Li2AgBiCl6 [R3] by PBEsol → volume 22.5 Å³/atom